Computed values

* ordered Hg0.25Zn0.75Te (P1, triclinic), Sb-for-Te substitution (Sb_Te) (site 4 of 4), 1 in 16: DFT-PBEsol substitution energy 1.21 eV
* HgZn2Te3 (Cc), In substituting for Zn (site 2 of 2), 1 in 12: DFT-HSE06 (remark: doubtful: it includes the strain energy of another functional's geometry) substitution energy 1.36 eV
* Hf3Ti2Se9Te (P3m1), Ta substituting for Hf (site 1 of 3), 1 in 9: rVV10 substitution energy 1.88 eV
* Sr3HfV2O9 (P-3m1, trigonal), Cr-for-vanadium substitution (Cr_V), 1 in 4: DFT-r2SCAN (remark: doubtful) substitution energy 1.10 eV
* tetragonal WO3 (P4/ncc, tetragonal), Pd-for-W substitution (Pd_W), 1 in 8: r2SCAN+rVV10 (remark: doubtful: it includes the strain energy of another functional's geometry) substitution energy 11.58 eV
* potassium sodium niobium oxide K₂NaNbO₄ (I4̄), Rb substituting for K (site 2 of 2), sublattice concentration 1/10: AM05 (remark: doubtful: it includes the strain energy of another functional's geometry) substitution energy 0.16 eV
* ScTiAl6 (P4/mmm, tetragonal), Cd-for-Al substitution (Cd_Al) (next to 8 Al, 2 Sc and 2 Ti), 1 in 24: PET-OMAD-S (machine-learned potential) substitution energy 0.39 eV
* Pt2PdZn4 (I4/mmm, tetragonal), Ag-for-Zn substitution (Ag_Zn), 1 in 16: DFT-HSE06 substitution energy 0.92 eV
* Ti2Pt2NiCuAl2 (P-4m2, tetragonal), Mn-for-Cu substitution (Mn_Cu), 1 in 4: PET-OMat-S (machine-learned potential) substitution energy -0.06 eV
* ordered In0.75Ga0.25P (R3m, rhombohedral), Sb-for-P substitution (Sb_P) (site 4 of 8), 1 in 24: DFT-PBEsol substitution energy 0.75 eV
* Ca2BiSbO6 (R3, rhombohedral), Pb-for-Bi substitution (Pb_Bi), 1 in 4: DFT-HSE06 (remark: doubtful: it includes the strain energy of another functional's geometry) substitution energy 1.06 eV
* Li7TaO6 (R3, rhombohedral), Mn-for-Li substitution (Mn_Li) (site 1 of 3), 1 in 14: DFT-HSE06 (remark: doubtful: it includes the strain energy of another functional's geometry) substitution energy 3.28 eV
* ordered In0.75Ga0.25Bi (P-43m, cubic), Sn-for-Ga substitution (Sn_Ga), 1 in 4: PET-OMat-S (machine-learned potential) substitution energy 0.00 eV
* SrCuO2 (Cmcm, orthorhombic), In-for-Sr substitution (In_Sr), 1 in 8: DFT-r2SCAN substitution energy 4.09 eV
* Ga3Al3As2Sb4 (Pmm2, orthorhombic), C-for-As substitution (C_As), 1 in 8: MACE-MPA-0+D3(BJ) (machine-learned potential) substitution energy 2.12 eV
* Zr2Ru3In (P4/mmm, tetragonal), Ni-for-Ru substitution (Ni_Ru) (next to 6 Ru and 8 Zr), 1 in 12: DFT-r2SCAN substitution energy 0.64 eV
* ordered Ba0.5Sr0.25Ca0.25Te (P2/m, monoclinic), Br-for-Te substitution (Br_Te) (next to 3 Ba, 2 Ca and 1 Sr), 1 in 16: DFT-r2SCAN substitution energy 0.13 eV
* Hg3ZnS2Se2 (Pmm2), P substituting for S (next to 4 Hg), 1 in 8: r2SCAN+SOC (remark: doubtful: it includes the strain energy of another functional's geometry) substitution energy 1.30 eV
* LaAgSb (P63/mmc), Bi substituting for Sb, 1 in 12: DFT-r2SCAN substitution energy 0.49 eV
* SrYAgSe3 (Cmcm, orthorhombic), Br-for-Se substitution (Br_Se) (5-fold site), 1 in 18: PET-MAD-S 1.6 (machine-learned potential) substitution energy -0.04 eV
* delta-Al3Ni2, Sb-for-Al substitution (Sb_Al) (6-fold site), 1 in 18: BEEF-vdW (remark: doubtful) substitution energy 1.37 eV
* Ta2Pt3S2Se8 (P-1), Sb substituting for Ta, 1 in 4: r2SCAN+D3(BJ) substitution energy 2.46 eV
* Mg6Rh2Pt (P-3m1), Ni substituting for Rh, 1 in 8: DFT (LDA) (remark: doubtful: it includes the strain energy of another functional's geometry) substitution energy 1.04 eV
* ordered HgSn0.5Si0.5As2 (I-4, tetragonal), Tl-for-Hg substitution (Tl_Hg) (site 2 of 2), 1 in 8: DFT-PBEsol substitution energy 0.41 eV